Computed values

1. LuMnRu2 intermetallic [Fm-3m, #225]: r2SCAN formation energy -0.17 eV per atom
2. LiSiBO4 [I-4, #82]: r2SCAN formation energy -2.71 eV per atom
3. barium lead fluoride (BaPbF4) [P4/nmm, #129]: HSE06+D3 formation energy -3.21 eV per atom
4. mercury platinum fluoride (HgPtF6) [C2/m, #12]: r2SCAN formation energy -1.57 eV per atom
5. TaIrSn [F-43m]: r²SCAN+rVV10 formation energy -0.61 eV per atom
6. Li3Nb2S4Cl [R-3m, #166]: r2SCAN formation energy -1.61 eV per atom
7. cobalt platinum telluride (CoPtTe4) [C2/m, #12]: r²SCAN+rVV10 formation energy -0.31 eV per atom
8. iron(III) bromide [R-3, #148]: PBE formation energy -0.45 eV per atom; vs lab value: formation enthalpy = -268.2 kJ/mol (298 K)
9. W7Os3B2C6 [P-6m2], no spin: r2SCAN formation energy -0.16 eV per atom
10. calcium samarium technetium oxide (Ca3Sm2Tc3O12) [P-1, #2]: HSE06 formation energy -2.56 eV per atom
11. ZrNbGa intermetallic [I4/mmm, #139], no spin: r2SCAN formation energy -0.51 eV per atom
12. cesium rubidium bromide (CsRb2Br3) [P-3m1, #164]: r2SCAN formation energy -2.00 eV per atom